Simulation summary

Calculations on the Si-Si + N complex at a regular bond near the Si4O5N2/Si(001) interface (Si side of interface 1, d = 1.0 Å) with r2SCAN (remark: one site in one model; not checked against measurements) yield a binding energy (positive if bound) relative to a free N atom (charge 0 before and after) of 5.25 eV, a binding energy (positive if bound) relative to a free N atom (Fermi level at the VBM of Si) of 5.25 eV, a binding energy (positive if bound) relative to a free N atom (Fermi level at mid-gap of Si) of 5.47 eV and a binding energy (positive if bound) relative to a free N atom (Fermi level at the CBM of Si) of 5.85 eV.